Computed values

tetragonal Be(H2PO2)2(104) surface (P4_12_12), top layer H, then H4O, from the bulk band edges / r2SCAN+rVV10 / ionization potential: 7.2 eV
tetragonal Sr2GaTaO6(110) surface (I4/m), top layer O, then GaTaO2, from the bulk band edges / HSE06 / ionization potential: 7.2 eV